- Y-substituted rutile TiO2 (8-f.u. supercell, 2 Y_Ti, 1 oxygen vacancy), (101) epilayer commensurately strained on MoO2, most stable atomic arrangement identified, sp. gr. P1, crystallographic axes of ideal rutile: r2SCAN+rVV10 (remark: not checked against measurements; the film keeps a shear from its dopants' order) lattice parameter along the a axis 4.668 Å, b lattice parameter 4.857 Å, lattice parameter c 3.133 Å